First-principles data

cesium sodium niobium sulfide (Cs2NaNbS4) in I-42m, #121 | r²SCAN+rVV10 | enthalpy of formation -1.40 eV atom⁻¹
potassium thorium vanadium oxide (KTh2V3O12) in Fddd, #70 | DFT (r2SCAN) | enthalpy of formation -3.12 eV atom⁻¹
Mg2OsH6 in P-3m1 | DFT (r2SCAN) | enthalpy of formation -0.28 eV atom⁻¹
BiInSe2S in R3m | r²SCAN+rVV10 | enthalpy of formation -0.56 eV atom⁻¹
Na-Ca-Bi compound Na4CaBi2 in R-3m, #166 | r²SCAN+rVV10 | enthalpy of formation -0.61 eV atom⁻¹
platinum indium antimonide (Pt2InSb) in Pbcm, #57 | DFT (r2SCAN) | enthalpy of formation -0.56 eV atom⁻¹
antimony(III) oxyfluoride (SbOF) in R3, #146 | PBE+D3 | enthalpy of formation -1.70 eV atom⁻¹
titanium niobium copper germanide (Ti5NbCuGe) in Pmm2, #25 | DFT (r2SCAN) | enthalpy of formation -0.24 eV atom⁻¹
KBrCl4 in I4/mcm | r²SCAN+rVV10 | enthalpy of formation -0.85 eV atom⁻¹
sodium silver yttrium sulfide (NaAgY2S4) in Imma, #74 | DFT (r2SCAN) | enthalpy of formation -1.83 eV atom⁻¹
Hf2N2Te in P-3m1, #164 | DFT (r2SCAN) | enthalpy of formation -1.63 eV atom⁻¹
hafnium tungsten nitride (HfW2N) in I4/mmm, #139 | DFT (r2SCAN) | enthalpy of formation -0.95 eV atom⁻¹
As2S3 in C2 | r²SCAN+rVV10 | enthalpy of formation -0.16 eV atom⁻¹ [observed: As2S3 (orpiment, P21/c): formation enthalpy = -88.7 kJ/mol (single crystal, 298 K)]
CaMgSi2N4 in I-4, #82 | DFT (r2SCAN) | enthalpy of formation -1.33 eV atom⁻¹
sodium lutetium fluoride (NaLuF4) in P2_1/c, #14 | DFT (r2SCAN) | enthalpy of formation -3.86 eV atom⁻¹
cesium lutetium sulfide (CsLuS2) in P6_3/mmc, #194 | DFT (r2SCAN) | enthalpy of formation -2.09 eV atom⁻¹
Th-Au compound ThAu3 in P6_3/mmc, #194 | DFT (r2SCAN) | enthalpy of formation -0.68 eV atom⁻¹
LiNiH2 in P4/mmm | DFT (r2SCAN) | enthalpy of formation -0.24 eV atom⁻¹
HF in Cmc21 | PBE0 | enthalpy of formation -1.65 eV atom⁻¹
ordered Sn0.75Si0.25 in F-43m, #216 | DFT (r2SCAN) | enthalpy of formation 0.12 eV atom⁻¹
CsCuS in Cmcm | r²SCAN+rVV10 | enthalpy of formation -0.85 eV atom⁻¹
zirconium tin silicide (Zr5Sn3Si) in P6_3/mcm, #193 | DFT (r2SCAN) | enthalpy of formation -0.77 eV atom⁻¹
SnTe in R3m | r²SCAN+rVV10 | enthalpy of formation -0.28 eV atom⁻¹ [observed: SnTe (cubic, Fm-3m): formation enthalpy = -61.1 kJ/mol, or -0.317 eV/atom]
Ca-Lu-Pd compound CaLuPd in P-62m, #189 | DFT-PBE | enthalpy of formation -0.54 eV atom⁻¹